Simulation summary

Compound	Space group	Case	Theory	Remark	Result
RbOH·H2O	Cmc21	conduction electrons	r2SCAN + spin-orbit coupling	-	Seebeck coefficient at 900 K (doping 1e+18 per cm³) -534 μV/K; Seebeck coefficient at 900 K (doping 1e+19 per cm³) -338 μV/K; Seebeck coefficient at 900 K (doping 1e+20 per cm³) -156 μV/K
rock-salt CaS	-	calcium 2p core state, reference: calcium, in space group 225	r2SCAN meta-GGA	-	binding energy from the valence band top 344.96 eV; binding energy shift -1.24 eV; initial state part of the shift -3.16 eV; screening part of the shift 1.92 eV
BaCaAl	I4mm	Ca 2p core level, reference: calcium, in space group 225	r2SCAN meta-GGA	-	binding energy from the Fermi level 345.85 eV; binding energy shift -0.35 eV; initial state part of the shift -0.47 eV; screening part of the shift 0.12 eV
CrH2C4PO4	Cmce	-	r2SCAN+rVV10	-	rms displacement at 298 K (O, a) 0.188 Å; rms displacement at 298 K (O, b) 0.225 Å; rms displacement at 298 K (O, c) 0.185 Å
LaP5	P21/m	-	r2SCAN + spin-orbit coupling	The undoped crystal's own electrons and holes change the coefficient by 10 μV/K or more up to 10¹⁸ per cm³ at 300 K, up to 10¹⁹ at 600 K and up to 10²⁰ at 900 K, and the second set's often at heavier doping and lower temperature too. Those values, of which some even have their sign reversed, hang on the gap, and on giving electrons and holes the same relaxation time. r2SCAN usually makes a gap too narrow. HSE06 gives these bands a gap of 0.61 eV	undoped Seebeck coefficient (300 K) -21 μV/K; undoped Seebeck coefficient (600 K) -43 μV/K; undoped Seebeck coefficient (900 K) -42 μV/K
Y2Be2SiO7	P-421m	-	r2SCAN meta-GGA	-	calculated least direct gap 5.94 eV
Ta2O5	C2/m	-	r2SCAN meta-GGA	-	nearest neighbours (Ta–O) 1.86 Å
ε1-Cu3Ge	Pmmn	-	r2SCAN meta-GGA	-	highest phonon frequency 243 cm-1; mean phonon frequency 146 cm-1; Debye temperature of the mean phonon frequency 280 K; widest phonon gap 0 cm-1; zero point energy 27.2 meV/atom; isochoric specific heat at 298 K 0.362 J/(g K)